With r2SCAN+rVV10, we obtain for Ca3SnSe4 in No. 166 a formation energy per atom of -1.8 eV/atom.
Calculations on HfTa2Te6 in No. 12 with vdW-DF-cx yield a formation energy per atom of -0.5 eV/atom.